Simulation summary

gaseous GeH2(NCMe)⁺, doublet, cation of: (acetonitrile)dihydridogermanium
functional: ωB97X-D3(BJ)
center–ligand internuclear distance R(Ge–H): 1.529 Å
Ge–N separation: 1.957 Å
angle H-Ge-H: 119 deg
angle H-Ge-N: 100 deg

first transition state in the aqueous cleavage of the Ge-H bond of Ge(OH)3-H by HF2⁻, 3 further explicit waters, etchant at 1 mol/L, associative path; at this point: Ge-F forms
functional: B3LYP-D4/C-PCM
Ge–H distance to the leaving group: 1.520 Å
modulus of the imaginary frequency ωi: 32 cm-1
internuclear distance of the nascent Ge–F bond: 2.621 Å
angle between the forming bond and the leaving-group bond: 79 deg

intermediate in the aqueous oxidation of the Ge-H bond of Ge(SiH3)F2-H (a cluster model of SiGe) by peracetic acid, 3 further explicit waters, etchant at 1 mol/L, multistep oxidation; at this point: adduct
functional: B3LYP-D4/C-PCM
Ge–H distance to the leaving group: 1.533 Å
Ge–O bond distance (new bond): 2.102 Å
new bond–leaving group bond angle: 83 deg

gaseous GeHBr3
functional: PBE0-D3(BJ)
coordination bond length Ge-H, central atom to ligand: 1.520 Å
coordination bond length Ge-Br, central atom to ligand: 2.280 Å
partial charge on the central Ge from IAO population analysis: 0.70 e
q_Bader(Ge), central atom: 1.57 e

second transition state in the aqueous cleavage of the Ge-H bond of GeH(GeH3)(OH)-H (a cluster model of germanium) by OH⁻, 3 further explicit waters, etchant at 1 mol/L, associative path; at this point: Ge-H breaks
functional: B3LYP-D4/C-PCM
Ge–H distance to the leaving group: 2.669 Å
modulus of the imaginary frequency ωi: 211 cm-1

gaseous GeH3(SMe)⁺, doublet, cation of: (methanethiolato)germane
functional: ωB97X-D3(BJ)
center–ligand internuclear distance R(Ge–H): 1.516 Å
Ge–S separation: 2.328 Å
smallest hydrogen–germanium–hydrogen angle: 115 deg
θ_max(H–Ge–H): 117 deg
smallest H–Ge–S bond angle: 101 deg
maximum H-Ge-S angle: 102 deg

gaseous GeHBr2⁻, singlet, anion of: dibromogermyl radical
functional: ωB97X-D3(BJ)
Ge–H separation: 1.597 Å
center–ligand internuclear distance R(Ge–Br): 2.472 Å
angle Br-Ge-Br: 99 deg
angle Br-Ge-H: 92 deg

the transition state in the aqueous oxidation of the Ge-H bond of GeH(GeH3)2-H (a cluster model of germanium) by HO2⁻, 1 further explicit water, etchant at 1 mol/L, one-step oxidation; at this point: Ge-O forms, H-O forms, Ge-H breaks and O-O breaks
functional: B3LYP-D4/C-PCM
Ge–H distance to the leaving group: 1.644 Å
modulus of the imaginary frequency ωi: 771 cm-1
internuclear distance of the nascent Ge–O bond: 2.727 Å
angle between the forming bond and the leaving-group bond: 21 deg

gaseous GeH3(iBu)
functional: PBE0-D3(BJ)
coordination bond length Ge-H, central atom to ligand: 1.531 Å
coordination bond length Ge-C, central atom to ligand: 1.955 Å
partial charge on the central Ge from IAO population analysis: 0.47 e
q_Bader(Ge), central atom: 1.41 e

first transition state in the aqueous cleavage of the Ge-H bond of Ge(OH)3-H by OH⁻, 3 further explicit waters, etchant at 1 mol/L, associative path; at this point: Ge-O forms and H transfer
functional: B3LYP-D4/C-PCM
Ge–H distance to the leaving group: 1.530 Å
modulus of the imaginary frequency ωi: 592 cm-1
internuclear distance of the nascent Ge–O bond: 2.254 Å
angle between the forming bond and the leaving-group bond: 83 deg

gaseous GeH(NMe2)2⁻, singlet, anion of: bis(dimethylamido)hydridogermanium
functional: ωB97X-D3(BJ)
center–ligand internuclear distance R(Ge–H): 1.616 Å
center–ligand internuclear distance R(Ge–N): 1.949 Å
angle H-Ge-N: 93 deg
angle N-Ge-N: 104 deg

gaseous GeH2Cl⁺, singlet, cation of: chlorogermyl radical
functional: ωB97X-D3(BJ)
center–ligand internuclear distance R(Ge–H): 1.516 Å
Ge–Cl separation: 2.040 Å
angle Cl-Ge-H: 117 deg
angle H-Ge-H: 127 deg